Simulation summary

1. hexagonal La1 Mg2 Zn3 (P6/mmm), Cd_Mg, 1 in every 12 substituted: PET-MAD-S 1.6 (machine-learned potential) substitution energy E_sub -0.11 eV